{"compound": "Ni3Si", "space_group": "Pm-3m, #221", "system": "migration of the vanadium interstitial", "method": "RPBE on r2SCAN geometries", "magnetic moment of V in the lowest-energy state [μ_B]": 0.53}
{"compound": "NbAl3", "space_group": "I4/mmm, #139", "system": "vacancy-mediated migration of vanadium, substitutional on the Al site, paired with V_Al", "method": "PBEsol on r2SCAN geometries", "m_V at the TS [μ_B]": 0}